Simulation summary

When a substitutional Sb impurity at the Si site paired with a substitutional B impurity at the Ge site (Sb_Si–B_Ge) in zinc-blende Si0.5Ge0.5 [F-43m] (an ordered alloy, charge 0, atom: Sb with 1 B at 2.33 Å and 3 Ge at 2.64 Å, part of the defect) is calculated with PBEsol ΔSCF on r²SCAN geometries (remark: such values missed their lab check, which had only other elements; one k-point can split like atoms by about 0.3 eV), the Sb 3d BE shift referenced to the antimony-on-silicon defect with charge +1 is -0.26 eV.